Calculated properties

[DFT-r2SCAN] nitrogen substituting for oxygen near the interface of amorphous HfO₂ on amorphous In₃GaZn₂O₈, distance to interface 1 = 0.5 Å, in a-HfO₂, nearest neighbors 2 × Hf, 1 × In, 1 × Zn (remark: one site in one model; includes a wider rearrangement of the stack; not converged with the cell's size; the same calculation in HSE06 missed its lab check): effective correlation energy U_eff at charge state +4 = 0.65 eV, effective correlation energy U_eff at charge state +3 = -1.12 eV, effective correlation energy U_eff at charge state +2 = 0.71 eV, effective correlation energy U_eff at charge state +1 = 0.05 eV
[TASK] N on O's site near the interface of amorphous HfO2 on amorphous InGa3Zn2O8, 2.3 Å into the amorphous InGa3Zn2O8 from interface 1, at a site bonded to 2 Ga + 1 In (remark: one site in one model; includes a wider rearrangement of the stack; not converged with the cell's size; the same calculation in HSE06 missed its lab check): effective correlation energy U_eff at charge state +2 = -0.17 eV, effective correlation energy U_eff at charge state +1 = -0.10 eV, effective correlation energy U_eff at charge state 0 = 0.16 eV
[HISS] V_Si close to the interface between nitrided SiO₂ and the polar faces of 4H-SiC, 6.4 Å into the 4H-SiC from interface 2, the C face, (000-1), of 4H-SiC against nitrided SiO2, at a site bonded to 4 C (remark: one site in one model; the same calculation in HSE06 missed its lab check): effective correlation energy U_eff at charge state -2 = 0.35 eV, effective correlation energy U_eff at charge state -3 = 0.50 eV
[DFT-HSE06] indium vacancy near the Al₂O₃/In₀.₅Ga₀.₅As(110) interface, 2.6 Å from interface 2 on the In₀.₅Ga₀.₅As side, lower In₀.₅Ga₀.₅As (110) abutting Al₂O₃, 4×As coordination (remark: one site in one model; includes a wider rearrangement of the stack; the carrier is trapped on other atoms nearby; the defect moves or rebonds away from this site; not converged with the cell's size; an unsure charge correction; this method missed its lab check): effective correlation energy U_eff at charge state -1 = 2.40 eV
[HISS] O vacancy near the interface between amorphous Al₂O₃ and monolayer MoS₂, Al₂O₃ on top, layer: amorphous Al₂O₃, distance from interface 2: 3.8 Å, bonded atoms: 3 Al (remark: one site in one model; a nearby site is lower; a lower state of another sort isn't counted; not converged with the cell's size; a lower structure may be missing; the same calculation in HSE06 missed its lab check): effective correlation energy U_eff at charge state +1 = 0.52 eV
[HISS] Ga vacancy near the interface of SiO₂ on polar GaN, 3.3 Å into the GaN from interface 1 (Ga-face (0001) GaN against SiO₂), site bonded to 4 N (remark: one site in one model; a broken-symmetry spin state; the same calculation in HSE06 missed its lab check): effective correlation energy U_eff at charge state 0 = 0.53 eV
[DFT-r2SCAN] an Al vacancy near the interface of SiO2 on the polar faces of Al0.25Ga0.75N, 3.1 Å into the Al0.25Ga0.75N from interface 1, the metal face, (0001), of Al0.25Ga0.75N against SiO2, at a site bonded to 4 N (remark: one site in one model; the defect moves or rebonds away from this site; not converged with the cell's size; an unsure charge correction; the same calculation in HSE06 missed its lab check): effective correlation energy U_eff at charge state +3 = 0.98 eV
[DFT-HSE06] vacant Ga site near the interface of Al₂O₃ on a GaAs(001) substrate with Ga termination, site 0.8 Å inside GaAs from interface 1, where the upper (001) face of GaAs, terminated by cations, meets Al₂O₃, with 2 As and 2 O nearest neighbours (remark: one site in one model; this method missed its lab check): effective correlation energy U_eff at charge state -1 = 1.31 eV, effective correlation energy U_eff at charge state -2 = 0.05 eV